When B$_{4}$CaMn(110) (#65) is calculated with r2SCAN, the surface energy is 2.5 J/m2.